DFT results

compound; space group; case; theory; remark; surface energy σ [J m⁻²]
Cd5MgTe6 (010); Cm; thickness t = 6.9 Å; DFT (r2SCAN); -; 0.3
YTiNbIr2; I-4m2; (100) surface, 8.6 Å film; hybrid DFT (HSE06); doubtful: it includes the strain energy of another functional's geometry; 2.1
LaYO3; P6/mmm; (10-11) surface, 12.1 Å film; hybrid DFT (HSE06); -; 0.7
Au4Nb (0001); R-3m; thickness t = 11.9 Å; DFT-PBEsol; -; 0.8
MgTe3Zn2 (100); I-4m2; thickness t = 10.9 Å; MACE-MPA-0+D3(BJ) (machine-learned potential); -; 0.4
AuLa5 (110); P4/mmm; thickness t = 5.3 Å; DFT (r2SCAN); -; 0.7
Sr3ZnIn; Cmcm; (001) surface, 8.5 Å film; rev-vdW-DF2; doubtful: it includes the strain energy of another functional's geometry; 0.6
ScNi3Ga2; P63/mmc; (10-10) surface, 7.0 Å film; MACE-MPA-0 (machine-learned potential); -; 1.6
AlGa2P2Sb (010); Cm; thickness t = 8.0 Å; DFT (LDA); doubtful: it includes the strain energy of another functional's geometry; 0.8
KInSbH; R3m; (11-20) surface, 9.1 Å film; DFT (r2SCAN); -; 0.4
NiPt2Y3 (101); P4/mmm; thickness t = 13.0 Å; DFT (r2SCAN); -; 1.4
As2In2Mg (10-10); P63/mmc; thickness t = 10.5 Å; PET-OMat-S (machine-learned potential); -; 0.7
BiInMgSn (110); P4mm; thickness t = 7.3 Å; PET-MAD-S 1.6 (machine-learned potential); -; 0.4
orthorhombic perovskite sodium iron trifluoride (001); -; thickness t = 8.1 Å; DFT-PBEsol; -; 0.5
Co4Ga3Zn (11-20); R-3m; thickness t = 6.0 Å; MACE-MPA-0 (machine-learned potential); -; 1.6
CuKSe (11-20); P63/mmc; thickness t = 8.2 Å; hybrid DFT (HSE06); -; 0.3
YAu6Al; C2/m; (010) surface, 4.3 Å film; PET-OMAD-S (machine-learned potential); -; 1.1
As2BGa2Sb (100); Imm2; thickness t = 3.9 Å; HSEsol+SOC; doubtful: it includes the strain energy of another functional's geometry; 0.7
AgAuSn (110); F-43m; thickness t = 11.3 Å; mBEEF; doubtful: it includes the strain energy of another functional's geometry; 0.7
CaCuO2; Cmcm; (001) surface, 3.8 Å film; r2SCAN+D3(BJ)-ATM; doubtful: it includes the strain energy of another functional's geometry; 1.3
AlPtRuTi (110); P4mm; thickness t = 4.4 Å; r2SCAN+D3(BJ); -; 2.2
Co2Pt (100); Pnma; thickness t = 5.1 Å; HSE03; doubtful: it includes the strain energy of another functional's geometry; 1.9
Ni2Pt (001); I41/amd; thickness t = 16.5 Å; DFT-PBEsol; -; 2.3
SrSc2In3; P4/mmm; (101) surface, 3.5 Å film; hybrid DFT (HSE06); doubtful: it includes the strain energy of another functional's geometry; 1.1